According to DFT-r2SCAN, AlMg3Ba2 (space group No. 166) has a width of hyperbolic range of 0.00 eV and a mean interband ε2 from 800 to 2500 nm of 41. At the DFT-r2SCAN level, ScYP2 (space group No. 123) shows a width of hyperbolic range of 0.00 eV and a mean interband ε2 from 800 to 2500 nm of 7.6.